Simulation summary

r²SCAN run on Al2Ga3InP6 (space group #5), neutral indium on the aluminum site, 36-atom cell finished: mean radial shift ⟨Δr⟩ of the defect's first neighbours (negative if inward) = 0.141 Å, displacement d_max of the most displaced host atom = 0.145 Å
PET-OMat-S (machine-learned potential) run on BeCdSe2 (space group I-42d) finished: lowest Γ-point phonon frequency excluding acoustic modes (imaginary reported as negative) = 65.87 cm-1
vdW-DF run on WNb3CN3 (space group #156) finished: calculated band gap = 0.00 eV
GGA-PBEsol run on Al3Ni2Co (space group #123), neutral missing nickel atom (site 1 of 3), 48-atom cell finished: near-Fermi-level density of states (DOS, window half-width ≈ 0.4 eV) = 0.498 states/eV per atom, spin polarisation of the electronic states near the Fermi level = 3.59 %, maximum site-projected spin moment = 0.267 μB
rMS-RPBEl run on BaPd2Ge (space group R-3m), (11-20) surface, 8.7 Å film finished: near-Fermi-level density of states (DOS, window half-width ≈ 0.2 eV) = 0.823 states/eV per atom
HSE run on Hf6C3O2 (space group #12) finished: calculated band gap = 0.00 eV
MACE-MPA-0 (machine-learned potential) run on Ti3Ge (space group Cmcm) (remark: without LO-TO splitting) finished: top zone-centre optical mode = 254 cm-1
DFT-LDA run on Zn3Zr3N (space group #227) finished: near-Fermi-level density of states (DOS, window half-width ≈ 0.4 eV) = 0.668 states/eV per atom
BEEF-vdW run on chalcopyrite silver indium selenide, mercury substituting for indium, 1 in 10 finished: energy of substitution = 1.75 eV
r²SCAN run on CoIn6 (space group P4/mmm) finished: unit-cell parameter a = 4.467 Å, c lattice constant = 8.104 Å
GGA-PBEsol run on (001)-oriented Pb3S2I2 surface (space group #12), 16.2 Å film finished: conduction band minimum below the vacuum level = 3.88 eV
vdW-DF2 run on Zn2Pt9Hf (space group #123), nickel substituting for platinum (site 3 of 4), 1 in 18 finished: energy of substitution = 0.23 eV
r²SCAN+SOC run on CuDySb2 (space group #129) finished: net magnetic moment μ = 1.17 Bohr magnetons per atom
r²SCAN run on (110)-oriented CuNi3Fe2 surface (space group #123), 5.3 Å film finished: E_vac − E_F = 4.64 eV
GGA-PBEsol run on WO3 (tungsten trioxide) (space group #9) finished: density = 6.923 g/cc, unit-cell parameter a = 9.328 Å, lattice constant b = 5.400 Å, c lattice constant = 5.423 Å, interaxial angle β in the conventional cell = 125.5 °; vs observed: WO3 (P21/c): density 7.16 g/cm³ (crystalline, approximate)
r²SCAN run on In4Au3La (space group #123), platinum substituting for gold (5-fold site), 1 in 12 finished: unit-cell parameter a = 4.525 Å, c lattice constant = 9.273 Å, average distance from the dopant site to its 5 nearest neighbors = 2.722 Å, ΔV/V (per-atom volumes) = -0.396 %
HSE run on Al4AgCoRu2 (space group #166), neutral missing aluminum atom (14-fold site), 32-atom cell, from the pure elements (remark: doubtful: it includes the strain energy of another functional's geometry) finished: formation energy = 2.70 eV
GGA-PBEsol run on SnAu2Ba (space group #194) finished: bulk modulus K = 52 GPa
optB88-vdW run on (110)-oriented In3Ag2 surface (space group #12), 9.0 Å film finished: calculated band gap = 0.00 eV
GGA-PBEsol run on MoFeRhNi (space group I-4m2), neutral Mo-on-Ni antisite, 36-atom cell, from the pure elements finished: formation energy = 1.09 eV
DFT-LDA run on Sc3GaO (space group Pm-3m), neutral Ga-on-Sc antisite, 40-atom cell finished: near-Fermi-level density of states (DOS, window half-width ≈ 0.4 eV) = 0.623 states/eV per atom
r²SCAN+rVV10 run on InPt3 (space group #194) finished: enthalpy of formation = -0.39 eV atom⁻¹
HSE run on ZrTiV2Mo4N8 (space group C2/m) finished: enthalpy of formation = -0.82 eV atom⁻¹
DFT-LDA run on Cd5Rb2As4 (space group #63), silver substituting for cadmium (site 3 of 3), 1 in 20 (remark: doubtful: it includes the strain energy of another functional's geometry) finished: energy of substitution = 0.68 eV